Simulation summary

compound, case, functional, remark, result
amorphous InGaZnO4 of low density (4.75 g/cm³), "In atom (neighbours O at 2.10, 2.11 and 2.19 Å; nearest metal Ga at 3.35 Å; 2.1 Å from the defect) with the most spin in its sphere at an O vacancy holding one H (charge 0; as H on metal; the missing O was bonded to 2 In and 1 Zn; nearest metals In at 2.1 Å, Zn at 2.2 Å, In at 2.4 Å, Ga at 3.1 Å and Ga at 3.8 Å)", LAK on r2SCAN geometries, a learned potential made the glass; it may ionize in a larger cell; this form is never the stable one in HSE06, s-projected atomic spin population (PAW sphere) 0.220 electrons; p spin population ρ_p inside the atom's PAW sphere 0.075 electrons; l = 2 spin population in the atom's PAW augmentation sphere -0.007 electrons
amorphous In-Ga-Zn oxide (In:Ga:Zn = 2:1:1), "H atom (neighbours In at 1.78 Å (which has 3 O), In at 2.12 Å (5 O); nearest O at 2.61 and 2.70 Å) at an O vacancy with one H 2.3 Å away (charge 0; as H on metal; the missing O was bonded to 4 In; the metals nearest to the vacant site are In at 1.9 Å, In at 2.3 Å, In at 2.6 Å, In at 2.8 Å and In at 3.5 Å)", HSE06 on r2SCAN geometries, a learned potential made the glass; this form is never the stable one in HSE06, s-projected atomic spin population (PAW sphere) 0.009 electrons
a-GaZnO (Ga:Zn = 1:1), "Zn atom (neighbours O at 2.00, 2.01 and 2.03 Å; H at 1.62 Å; nearest metal Ga at 2.77 Å; 1.59 Å from the defect) at an O vacancy holding one H (charge 0; as H on metal; the missing O was bonded to 1 Ga and 2 Zn; nearest metals Zn at 1.6 Å, Ga at 1.9 Å, Zn at 1.9 Å, Ga at 3.3 Å and Ga at 3.4 Å)", HSE06 on r2SCAN geometries, a learned potential made the glass; this form is never the stable one in HSE06, s-projected atomic spin population (PAW sphere) -0.003 electrons; p spin population ρ_p inside the atom's PAW sphere 0.016 electrons; l = 2 spin population in the atom's PAW augmentation sphere 0.026 electrons
amorphous In-Ga-Zn-O (In:Ga:Zn = 1:3:2), "In atom (neighbours O at 2.04, 2.15, 2.18, 2.20, 2.24 and 2.36 Å; nearest metal Ga at 2.92 Å; 3.67 Å from the defect) at an O vacancy (charge +1; the missing O was bonded to 3 Ga; nearest metals Ga at 2.1 Å, Ga at 2.5 Å, Ga at 2.6 Å, Zn at 2.7 Å and Ga at 3.5 Å)", LAK on r2SCAN geometries, a learned potential made the glass; this form is never the stable one in HSE06, s-projected atomic spin population (PAW sphere) 0.002 electrons; p spin population ρ_p inside the atom's PAW sphere 0.002 electrons; l = 2 spin population in the atom's PAW augmentation sphere 0.001 electrons
amorphous In-Ga-Zn-O (In:Ga:Zn = 3:2:1), "H atom (neighbours Zn at 1.74 Å (which has 4 O), In at 1.94 Å (4 O); nearest O at 2.72 and 2.81 Å) at an O vacancy holding one H (charge 0; as H on metal; the missing O was bonded to 2 In, 1 Ga and 1 Zn; nearest metals Zn at 1.9 Å, Ga at 2.0 Å, In at 2.5 Å, In at 3.0 Å and In at 3.6 Å)", DFT (r2SCAN), a learned potential made the glass; it may ionize in a larger cell; this form is never the stable one in HSE06, s-projected atomic spin population (PAW sphere) 0.023 electrons
amorphous In-Ga oxide (In:Ga = 1:5), "O atom (neighbours Ga at 1.87 Å (which has 5 O), Ga at 1.89 Å (4 O), In at 2.26 Å (6 O); 4.05 Å from the defect) at an O vacancy holding one H (charge 0; as H on metal; the missing O was bonded to 1 In and 2 Ga; nearest metals Ga at 1.9 Å, In at 2.2 Å, Ga at 2.3 Å, Ga at 3.1 Å and Ga at 3.5 Å)", HSE06 on r2SCAN geometries, a learned potential made the glass; this form is never the stable one in HSE06, s-projected atomic spin population (PAW sphere) 0.006 electrons; p spin population ρ_p inside the atom's PAW sphere 0.043 electrons
amorphous In-Ga-Zn-O (In:Ga:Zn = 4:2:3), "H atom (neighbours Ga at 1.59 Å (which has 3 O); nearest O at 2.50 and 2.60 Å) at an O vacancy with one H 3.5 Å away (charge 0; as H on metal; the missing O was bonded to 1 In, 1 Ga and 2 Zn; the metals nearest to the vacant site are In at 1.7 Å, In at 2.2 Å, In at 2.3 Å, Zn at 2.9 Å and Ga at 3.4 Å)", DFT (r2SCAN), a learned potential made the glass; this form is never the stable one in HSE06, s-projected atomic spin population (PAW sphere) 0.002 electrons
amorphous In-Ga-Zn-O (In:Ga:Zn = 1:3:6), "Ga atom (neighbours O at 1.88, 1.90 and 1.90 Å; H at 2.13 Å; nearest metal Zn at 2.72 Å; 1.7 Å from the defect) with the most spin in its sphere at an O vacancy with one H 2.3 Å away (charge 0; as H on metal; the missing O was bonded to 1 Ga and 2 Zn; the metals nearest to the vacant site are Ga at 1.7 Å, Zn at 1.8 Å, Zn at 2.2 Å, Zn at 2.6 Å and Ga at 3.2 Å)", LAK on r2SCAN geometries, a learned potential made the glass; this form is never the stable one in HSE06, s-projected atomic spin population (PAW sphere) 0.122 electrons; p spin population ρ_p inside the atom's PAW sphere 0.107 electrons; l = 2 spin population in the atom's PAW augmentation sphere 0.002 electrons
amorphous Ga-Zn oxide (Ga:Zn = 2:1), "O atom (neighbours Ga at 1.80 Å (which has 4 O), Ga at 1.85 Å (4 O), Zn at 1.97 Å (4 O); 2.37 Å from the defect) at an O vacancy (charge +1; the missing O was bonded to 2 Ga and 1 Zn; nearest metals Ga at 1.7 Å, Zn at 2.3 Å, Ga at 3.1 Å, Ga at 3.3 Å and Ga at 3.4 Å)", HSE06 on r2SCAN geometries, a learned potential made the glass; it may ionize in a larger cell; this form is never the stable one in HSE06, s-projected atomic spin population (PAW sphere) 0.011 electrons; p spin population ρ_p inside the atom's PAW sphere 0.054 electrons
amorphous In-Ga-Zn oxide (In:Ga:Zn = 2:3:1), "In atom (neighbours O at 2.07, 2.09 and 2.12 Å; nearest metal Ga at 3.09 Å; 2.63 Å from the defect) with the most spin in its sphere at an O vacancy holding one H (charge 0; as H on metal; the missing O was bonded to 1 In and 2 Ga; nearest metals Ga at 1.8 Å, Ga at 2.0 Å, In at 2.5 Å, In at 2.6 Å and Ga at 3.5 Å)", DFT (r2SCAN), a learned potential made the glass; it may ionize in a larger cell; this form is never the stable one in HSE06, s-projected atomic spin population (PAW sphere) 0.152 electrons; p spin population ρ_p inside the atom's PAW sphere 0.049 electrons; l = 2 spin population in the atom's PAW augmentation sphere 0.002 electrons
a-InGaO (In:Ga = 1:1), "Ga atom (neighbours O at 1.86, 1.90, 1.99 and 2.11 Å; nearest metal Ga at 2.92 Å; 1.92 Å from the defect) with the most spin in its sphere at an O vacancy with one H 3.1 Å away (charge 0; as H on metal; the missing O was bonded to 1 In and 2 Ga; the metals nearest to the vacant site are Ga at 1.9 Å, Ga at 2.2 Å, In at 2.2 Å, Ga at 2.6 Å and Ga at 3.5 Å)", LAK on r2SCAN geometries, a learned potential made the glass; it may ionize in a larger cell; this form is never the stable one in HSE06, s-projected atomic spin population (PAW sphere) 0.100 electrons; p spin population ρ_p inside the atom's PAW sphere 0.087 electrons; l = 2 spin population in the atom's PAW augmentation sphere 0.003 electrons
a-InZnO (In:Zn = 2:1), "In atom (neighbours O at 2.01, 2.07, 2.11 and 2.44 Å; H at 1.82 Å; nearest metal Zn at 2.97 Å; 1.82 Å from the defect) at an O vacancy holding one H (charge 0; as H on metal; the missing O was bonded to 3 In; nearest metals In at 2.1 Å, In at 2.2 Å, In at 2.8 Å, In at 2.9 Å and In at 3.5 Å)", DFT (r2SCAN), a learned potential made the glass; the structure isn't a minimum in HSE06; this form is never the stable one in HSE06, s-projected atomic spin population (PAW sphere) 0.002 electrons; p spin population ρ_p inside the atom's PAW sphere 0.003 electrons; l = 2 spin population in the atom's PAW augmentation sphere 0.001 electrons
a-InZnO (In:Zn = 5:1), "In atom (neighbours O at 2.10, 2.12, 2.16, 2.18 and 2.22 Å; nearest metal In at 3.07 Å; 2.37 Å from the defect) at an O vacancy with one H 3.6 Å away (charge 0; as H on metal; the missing O was bonded to 4 In; the metals nearest to the vacant site are In at 2.0 Å, In at 2.2 Å, In at 2.4 Å, In at 2.5 Å and In at 3.5 Å)", HSE06 on r2SCAN geometries, a learned potential made the glass; it may ionize in a larger cell; this form is never the stable one in HSE06, s-projected atomic spin population (PAW sphere) 0.005 electrons; p spin population ρ_p inside the atom's PAW sphere 0.001 electrons; l = 2 spin population in the atom's PAW augmentation sphere 0.001 electrons
amorphous In-Ga oxide (In:Ga = 3:1), "O atom (neighbours Ga at 1.85 Å (which has 3 O), In at 2.23 Å (5 O), In at 2.27 Å (6 O); 3.12 Å from the defect) at an O vacancy with one H 2.6 Å away (charge 0; as H on metal; the missing O was bonded to 2 In and 1 Ga; the metals nearest to the vacant site are Ga at 1.9 Å, In at 2.3 Å, In at 2.3 Å, Ga at 3.0 Å and In at 3.4 Å)", HSE06 on r2SCAN geometries, a learned potential made the glass; this form is never the stable one in HSE06, s-projected atomic spin population (PAW sphere) 0.006 electrons; p spin population ρ_p inside the atom's PAW sphere 0.069 electrons
a-GaZnO (Ga:Zn = 1:2), "Zn atom (neighbours O at 2.00, 2.13 and 2.14 Å; H at 1.65 Å; nearest metal Zn at 2.81 Å; 1.65 Å from the defect) at an O vacancy holding one H (charge 0; as H on metal; the missing O was bonded to 1 Ga and 2 Zn; nearest metals Zn at 1.7 Å, Ga at 1.9 Å, Zn at 2.3 Å, Zn at 3.2 Å and Zn at 3.4 Å)", DFT (r2SCAN), a learned potential made the glass; it may ionize in a larger cell; this form is never the stable one in HSE06, s-projected atomic spin population (PAW sphere) 0.000 electrons; p spin population ρ_p inside the atom's PAW sphere 0.015 electrons; l = 2 spin population in the atom's PAW augmentation sphere 0.022 electrons
amorphous In-Ga oxide (In:Ga = 1:2), "O atom (neighbours Ga at 1.84 Å (which has 3 O), Ga at 1.93 Å (5 O), In at 2.10 Å (6 O); 4.67 Å from the defect) at an O vacancy holding one H (charge 0; as H on metal; the missing O was bonded to 1 In and 2 Ga; nearest metals Ga at 1.8 Å, In at 2.2 Å, Ga at 2.3 Å, Ga at 3.3 Å and Ga at 3.7 Å)", LAK on r2SCAN geometries, a learned potential made the glass; this form is never the stable one in HSE06, s-projected atomic spin population (PAW sphere) 0.006 electrons; p spin population ρ_p inside the atom's PAW sphere 0.075 electrons